Calculated properties

1. Hf16 O48 Pd1 Zn15 (space group P1, No. 1): HSE06 volume 12 Å³ per atom
2. Cu2 O1 (space group P2₁/m, No. 11), (301̄) slab: r²SCAN+U+rVV10 surface energy γ 1.0 J/m2